Calculated properties

crystal & space group & functional & result \\
\hline
CaFe2Ti2(PO4)6 & R3 & r²SCAN+U and HSE06 & second-order elastic constant C15 -0.1 GPa \\
Ag2CdSnSe2S2 & C2 & r²SCAN+rVV10 and r²SCAN & second-order elastic constant C11 70.6 GPa; second-order elastic constant C12 49.3 GPa; second-order elastic constant C13 45.3 GPa; second-order elastic constant C22 61.9 GPa; second-order elastic constant C23 51.6 GPa; second-order elastic constant C33 71.4 GPa \\
ZrV3O9 & Cc & r²SCAN+U and HSE06 & second-order elastic constant C44 15.8 GPa; second-order elastic constant C55 33.4 GPa; second-order elastic constant C66 33.7 GPa; second-order elastic constant C15 -6.4 GPa; second-order elastic constant C25 5.6 GPa; second-order elastic constant C35 9.9 GPa \\
C3H5NO2SZn & P212121 & r²SCAN+rVV10 and r²SCAN & second-order elastic constant C44 10.4 GPa; second-order elastic constant C55 23.0 GPa; second-order elastic constant C66 17.7 GPa \\
LaYO3 & C2 & DFT-r2SCAN & second-order elastic constant C11 199 GPa; second-order elastic constant C12 100 GPa; second-order elastic constant C13 89.2 GPa; second-order elastic constant C22 184 GPa; second-order elastic constant C23 103 GPa; second-order elastic constant C33 202 GPa \\
YBiV2O8 & I-4m2 & DFT-r2SCAN & second-order elastic constant C11 230 GPa; second-order elastic constant C12 45.2 GPa; second-order elastic constant C13 90.0 GPa; second-order elastic constant C33 305 GPa; second-order elastic constant C44 42.4 GPa; second-order elastic constant C66 13.1 GPa \\
SrTeSe2 & Pm & r²SCAN+rVV10 and r²SCAN & second-order elastic constant C44 32.6 GPa; second-order elastic constant C55 8.3 GPa; second-order elastic constant C66 20.5 GPa; second-order elastic constant C15 0.4 GPa; second-order elastic constant C25 0.6 GPa; second-order elastic constant C35 1.4 GPa \\
Ag6TaVSe8 & P-4m2 & r²SCAN+rVV10 and r²SCAN & second-order elastic constant C11 34.7 GPa; second-order elastic constant C12 24.6 GPa; second-order elastic constant C13 12.5 GPa; second-order elastic constant C33 47.0 GPa; second-order elastic constant C44 5.0 GPa; second-order elastic constant C66 17.1 GPa \\